At the DFT-r2SCAN level, Ir on Zr's site in monoclinic ZrO2 (P21/c) (net spin 0 μB at charge -1 and 1 μB at charge -2) (remark: a lower electronic state was found; one charge is never the lowest (negative U); from an extrapolated curve; such values missed their lab check) shows an E$_{rel}$ (q = -2, from the q = -1 geometry) of 1.73 eV.
At the B3LYP-D4/C-PCM level, the second intermediate in the aqueous cleavage of the Si-Ge bond of SiH2(GeH3)-GeH3 (a cluster model of SiGe) by OH⁻ (6 further explicit waters, etchant at 1 mol/L, associative path; at this point: with the bond broken and a new group on the center) shows a Si–Ge(leaving group) distance of 4.304 Å, a Si–O distance to the incoming group of 1.668 Å and an angle subtended at the central atom by the added group and the leaving group of 42 °.
At the PBEsol ΔSCF on r2SCAN+rVV10 geometries level, an N atom (in C6H18N3Sn; bonded to 2 C and Sn; one of 2 alike) of the adsorbed product of the step N-H* + Sn(NMe2)4 → N-Sn(NMe2)3* + HNMe2 on (10$\bar{1}$0) surface of AlN with one NH$_2$ group bound to each outermost aluminum atom and one hydrogen atom to each outermost nitrogen atom (1.08 nm⁻² coverage) (remark: its lab check passed, but had no case like this; the product may have lower forms) shows a BE(N 1s) relative to E$_{vac}$ of the surface prior to adsorption (single-line experimental calibration) of 401.49 eV and a N 1s binding energy shift relative to the substrate peak of 0.54 eV.
According to DFT-r2SCAN, H-decorated O vacancy near the interface of amorphous HfO$_2$ on amorphous Al$_2$O$_3$ (within non-crystalline Al$_2$O$_3$, 0.1 Å from interface no. 1) (remark: one site in one model; the defect moves or rebonds away from this site; a lower structure may be missing; the passivant doesn't stay bonded at the defect; a nearby site is lower; a lower state of another sort isn't counted; includes a wider rearrangement of the stack; not checked against measurements) has a binding energy E$_b$ referenced to an isolated H atom, positive for a bound state, with the defect charge unchanged at +2 of -0.16 eV.
At the DFT-PBEsol level, Ag_5/(2×1)-O/Mo(110) (θ_O = 0.5 ML, O at 3-fold hollow sites) (before reaction with the surface) (remark: the same calculation in r2SCAN+rVV10 missed its lab check; a larger cell may hold a lower, longer shape; the flat form isn't level) shows an energy difference between heaped or upright and flat-lying structures (former minus latter) of -0.12 eV.
At the DFT-r2SCAN level, Be-substituted BP (F-43m, B-site dopant fraction 3.12%, dopant concentration 1.3×10²¹ cm⁻³) (neutral dopants on a regular lattice, r2SCAN cell of the dopant-free crystal, SOC off) (remark: not checked against measurements) shows a calculated band gap of the pristine host of 1.411 eV.
At the r2SCAN on HSE06 geometries level, a defect pair of a lithium interstitial defect and an aluminum-for-silicon substitution (Li$_{i}$–Al$_{Si}$) in α-quartz SiO$_2$ (P3$_2$21, trigonal) (charge -1, spin 1/2, about C1 symmetry, nucleus: O with 2 Si at 1.60 to 1.67 Å, 1.67 Å from the atom with the most spin) (remark: this charge is never the stable one) shows an eQV_zz/h at the ¹⁷O nucleus of -4.68 MHz and a Voronoi spin population of the atom of 0.112 electrons.
According to HSE06 on r2SCAN geometries, an O atom (bonded to 1 In and 3 Zn at 1.95 to 2.15 Å) in amorphous In-Zn oxide (In:Zn = 1:2) (defect-free, quenched sample 6) (remark: such values missed their lab check; a learned potential made the glass) has a NQCC C_Q for ¹⁷O of -2.45 MHz.
According to DFT-HSE06, a-InGaZnO$_4$ with interstitial O (at a site where it rests at charge 0 as a peroxide ion, with O bonded to Ga at 2.04 Å, Zn at 2.16 Å, In at 2.27 Å, and O bonded to Ga at 2.06 Å, Ga at 2.15 Å, In at 2.42 Å, Fermi level at the conduction band minimum, against ½O2) (remark: a learned potential made the glass; not checked against measurements, and a related check on crystals missed; one site in one model; includes a lasting rearrangement of the glass) has a ΔE$_f$ (charge -2) of -1.17 eV.
According to RPBE//r2SCAN+rVV10, the reaction Hf* + F* + CH3OH(g) → Hf(OCH3)* + HF(g) at the added Hf atom (originally bonded to 6 F) on HfF$_4$(100) with one added HfF$_4$ unit (1.52 nm² slab cell) (remark: not checked against measurements) has an energy of reaction for ligand uptake of 0.85 eV.
At the r2SCAN on r2SCAN+rVV10 geometries level, a Xe atom (no bond to the surface) of reacted XeF2 (split into Xe (with no bond to the surface), CH3F (with CH3 from the slab, with no bond to the surface) and F (on Si)) on Si(111)–CH$_3$ (one Si–CH$_3$ bond on each surface Si) (0.87 nm⁻² coverage) (remark: other products may be lower) shows a Xe Bader charge (ground state) of 0.01 e, a Bader atomic charge q(Xe) in the core-hole final state, hole charge counted of 0.97 e and an extra electrons in the adsorbate's Bader volumes with the core hole relative to the ground state (overestimate of charge transfer) of 0.05.
According to rev-vdW-DF2, the dissociation of adsorbed ZnI into adsorbed Zn and I on Cu(111) (remark: this method missed its lab check; an adsorbate has partly split; no saddle was found on the path) has a forward barrier on the proposed reaction coordinate, measured from the adsorbed reactant of 0.00 eV.
According to r2SCAN-D4/SMD//B3LYP-D4, the Si(SiH$_3$)(OH)$_2$-H cluster (silicon model) with its Si-H bond oxidized by H$_2$O$_2$ and F⁻ in aqueous solution (3 additional explicit water molecules, 1 M preassociated etchant, stepwise oxidation) (remark: this method missed its lab check) has a ΔG‡(25 °C, largest rise from reactants or any earlier minimum) of 84.6 kJ mol⁻¹ and a log10(k$_{Eyring}$/s⁻¹) per bond at 25 °C with 1 mol/L pre-associated etchant of -2.0.
According to RPBE on rescaled r2SCAN geometries, a sulfur interstitial defect (S$_{i}$) in cubic Pt (Fm$\bar{3}$m, cubic) (another low-energy configuration, S with 6 neighboring Pt, 1.97 Å from the closest Pt site of the perfect crystal) (remark: not checked against measurements; run without spin, though r2SCAN would give the crystal moments; the small cell strains the interstitial, raising its energy) has a ZPE-uncorrected site energy measured from the r2SCAN-preferred sulfur site (4-fold coordinated by platinum) of 0.08 eV.
At the LAK on r2SCAN geometries level, a Zn atom (with a share of the trapped electrons; neighbours O at 1.86 and 1.99 Å; nearest metal Ga at 2.37 Å; 1.39 Å from the defect) at an O vacancy (charge 0; the missing O was bonded to 1 Ga and 3 Zn; nearest metals Zn at 1.4 Å, Ga at 1.7 Å, Zn at 2.5 Å, Zn at 2.7 Å and Zn at 2.8 Å) in a-Ga-Zn-O (cation ratio Ga:Zn = 1:2) (remark: such values missed their lab check; a learned potential made the glass) shows a ⁶⁷Zn C_Q of 49.3 MHz and an EFG asymmetry parameter η of 0.65.
At the DD-r2SCAN level, Hg on Ge's site in rutile GeO2 (P42/mnm) (net spin 1 μB at charge -1 and 0 μB at charge -2) (remark: such values missed their lab check) shows an E$_{rel}$ (q = -1, from the q = -2 geometry) of 0.95 eV, a Huang-Rhys parameter for charge state -1, from the relaxed geometry of charge state -2 of 13, an effective harmonic phonon energy of the q = -1 potential energy curve in the -1/-2 configuration coordinate diagram of 64 meV, an E$_{rel}$ (q = -2, from the q = -1 geometry) of 1.03 eV, a Huang-Rhys parameter for charge state -2, from the relaxed geometry of charge state -1 of 15 and an effective harmonic phonon energy of the q = -2 potential energy curve in the -1/-2 configuration coordinate diagram of 64 meV.
According to harmonic transition-state theory on r2SCAN+rVV10//rev-vdW-DF2, the formation of Mo(NH$_2$)* and PF$_3$* from Mo(NH$_2$)(PF$_3$)* on the Mo/N-terminated (001) facet of β-phase Mo$_2$N (remark: the same calculation in rev-vdW-DF2 missed its lab check on barriers; further bonds break past the saddle) has a log₁₀ of the forward rate constant k$_f$ (s⁻¹) at 200 °C of 8.5, a log₁₀ of the forward rate constant k$_f$ (s⁻¹) at 300 °C of 9.3, a log₁₀ of the forward rate constant k$_f$ (s⁻¹) at 400 °C of 9.7 and a log10 of the reverse rate coefficient in s⁻¹ per surface site at 300 °C, for unit coverages of the reacting species of 13.0.
According to G₀W₀@r2SCAN + r2SCAN relaxation energies, a lead-for-aluminum substitution (PbAl) in cubic Al$_8$SbAs$_7$ (F$\bar{4}$3m, cubic) (ordered alloy, 16e Wyckoff site, 4-fold As coordination, average bond length 2.48 Å) (remark: spin-orbit coupling matters here, and is left out; not converged with the cell's size; not checked against measurements) has a (+1/0) defect level above the top of the valence band of 1.31 eV.
According to DD-RSH-CAM, a gold-for-indium substitution (AuIn) in cubic InAl$_3$P$_4$ (P$\bar{4}$3m, cubic) (ordered phase of the alloy) has a zero-phonon transition energy for hole capture by the q = -2 defect of 1.42 eV, a d$_{FC}$ (hole capture, initial charge state -2) of 0.21 eV, an average vibrational quantum for hole capture by a center of charge -2 of 37 meV, a lower bound on the electron–phonon coupling strength (Huang–Rhys S) for hole capture at defect charge -2 of 5.7, a classical barrier height E$_b$ for nonradiative h⁺ capture at q = -2 of 1.74 eV and an emission maximum assuming radiative hole capture by a center of charge -2 of 1.21 eV.
At the PW6B95-D3(BJ)//ωB97X-D3(BJ) level, the entrance-channel complex of the gas-phase Co(CO)$_3$ + CH$_4$ → CoH(CH$_3$)(CO)$_3$ oxidative addition (doublet state) (remark: not checked against measurements) shows an enthalpy at 298 K with respect to the infinitely separated reactants of 7.4 kJ mol⁻¹.
At the LDA on r2SCAN+rVV10 geometries level, a shorted capacitor of tetragonal (P4mm) PbZr0.5Ti0.5O3 (001) between Al(001) electrodes (16 cation planes thick, ending in (Zr,Ti)O2 below and PbO above, ordered alloy, fcc Al strained to fit the film, abrupt single-domain model, at the top electrode) (remark: the same calculation in r2SCAN+rVV10 missed its lab check; an electrode reconstructed; carriers spilled into the film in r2SCAN+rVV10, so barriers and fields reflect a pinned band edge, not the interface; includes any change in the interface's bonding) shows a change in electron Schottky barrier height on polarization reversal (P away from minus toward the electrode) of 0.34 eV.
According to r2SCAN+rVV10, a freestanding (001)-oriented monoclinic Hf$_{0.5}$Zr$_{0.5}$O$_2$ (P21/c) thin film with a thickness of 6 cation layers (Hf and Zr in alternate planes, 2×1 cell, bare, doped with 1 Ce for Hf per 53 Å² cell, dopants in the second cation layer at the face with the lower vacuum level before doping) (remark: this method missed its lab check) has a Ce segregation energy from the middle of the slab, negative values favourable of -0.013 eV per Ce.
At the PBEsol on rescaled r2SCAN geometries level, a free-standing 0.93 nm diameter [001] nanowire of ZrSi2 (Cmcm) (15 atoms per repeat, as Zr5Si10) (remark: this method missed its lab check on elements' work functions; partly reconstructed from the ideal cut) shows a work function of 4.03 eV.
At the RPBE//rev-vdW-DF2 level, surface Al(CH$_3$)$_3$ splitting into Al(CH$_3$)$_2$ and CH$_3$, all adsorbed, on Al/Sc-terminated Al$_3$Sc(111) precovered with 7.7 Br per nm² (slab cell with a surface area of 1.16 nm²) shows a transition-state energy referenced to the vapour-phase reactant of 3.03 eV.
At the r2SCAN+rVV10 level, the reaction Zr* + 4 F* + 4 HBr(g) → Zr vacancy + ZrBr4(g) + 4 HF(g) at a top Zr atom (originally bonded to 6 F; already out on the surface, 6.4 Å from its lattice site) on fluorinated monoclinic ZrO2(-111), with 18.0 F per nm² (in a rebuilt form of the surface, 1.33 nm² cell) (remark: this method missed its lab check on which materials etch; the surface has many rebuilt forms, and lower ones may exist; the surface is metastable, as it has a lower form) shows a total reaction energy per atom removed of 3.22 eV.
At the HSE06 on r2SCAN geometries level, an O atom (bonded to 1 Ga and 2 Zn; to 1 Ga and 3 Zn without the defect; 1.60 Å from the defect) at an O vacancy (charge +2; the missing O was bonded to 2 In and 2 Zn; nearest metals Zn at 2.2 Å, Zn at 2.2 Å, Ga at 2.7 Å, In at 2.8 Å and In at 2.9 Å) in amorphous In-Ga-Zn oxide (In:Ga:Zn = 1:1:4) (remark: such values missed their lab check; a learned potential made the glass) shows a NQCC C_Q for ¹⁷O of 5.01 MHz.
At the r2SCAN with HSE06 band edges level, a copper-for-zinc substitution (CuZn) in orthorhombic MgZnO$_2$ (Pmc2$_1$, orthorhombic) (ordered phase of the alloy) (remark: this method missed its lab check on levels) shows a 0–0 transition energy for electron capture starting from charge state +1 of 2.66 eV, a reorganisation energy λ for electron capture by a centre of charge +1 of 0.65 eV, a mean energy of the phonons coupled to electron capture by a center of charge +1 of 68 meV, a S (Huang–Rhys, lower bound) for e⁻ capture at q = +1 of 9.5, a classical barrier height E$_b$ for radiationless electron capture at defect charge +1 of 1.57 eV and an emission FWHM at 300 K for electron capture in charge state +1 of 0.53 eV.
At the DFT-HSE06 level, Ar$_{i}$ diffusion in bromellite (BeO) (path: the lowest for long-range travel, charge 0) (remark: a rival form or path lies close; not checked against measurements) shows a ΔP$_{min}$, lowest principal value of the transition-state elastic dipole tensor less the orientational average of the ground-state one (P > 0 for expansion) of -23.1 eV, a middle eigenvalue of ΔP = P$_{saddle}$ − ⟨P$_{ground}$ state⟩, with ⟨ ⟩ the average over orientations (positive for lattice expansion) of 1.1 eV and a largest eigenvalue of ΔP$_{ij}$ = P$_{ij}$(saddle) − ⟨P$_{ij}$(ground state)⟩ averaged over orientations (positive for lattice expansion) of 18.8 eV.
According to DFT-PBEsol, a 6-atom In cluster on β-Si$_3$N$_4$(10$\bar{1}$0) with 4.5 NH$_2$ and 4.5 NH per nm² (before reaction with the surface) (remark: the same calculation in r2SCAN+rVV10 missed its lab check; the flat form may be barely stable, or a saddle; the flat form isn't level) has an energy difference between heaped or upright and flat-lying structures (former minus latter) of -1.33 eV.
According to HSE06-D3(BJ)//r2SCAN+rVV10 with a CCSD(T) cluster correction, the etch step (*Ge)SiH2Cl + HF(g) → *GeH + SiH2ClF(g) (HF breaking the last Si-Ge back bond) on H/Ge(111) at a coverage of one H on every top-layer Ge atom (A$_{cell}$ = 1.25 nm²) (remark: not checked against measurements) has an energy change on adsorption of the intact reactant (negative if bound) of -0.18 eV, a ΔE (separated reactants → separated products) of -0.88 eV, a reaction energy before product desorption (relative to isolated reactants) of -1.12 eV and a desorption energy of the gas-phase product of 0.24 eV.
At the DFT-r2SCAN level, iodine trapped by the silicon vacancy in orthorhombic TiSi$_2$ (Fddd, orthorhombic) (I coordinated by 5 Ti and 9 Si) (remark: rough, from a coarse k-mesh) shows a defect relaxation volume of 11.0 Å3.
According to DFT-PBEsol, Sc-substituted Pbca ZrO$_2$ (antipolar orthorhombic), Sc/(all cations) = 12.5%, compensating O vacancy site fraction = 3.12% (in-plane cell vectors of the polar phase's (111) plane scaled by +2% biaxial strain, own orientation of lowest energy, one special quasi-random Zr$_{28}$Sc$_4$O$_{62}$ cell) (remark: not checked against measurements) has a pseudocubic short-axis length of 5.073 Å, a pseudocubic lattice parameter b$_{pc}$, with a$_{pc}$ ≤ b$_{pc}$ ≤ c$_{pc}$ of 5.129 Å and a largest of the three pseudocubic cell lengths of 5.250 Å.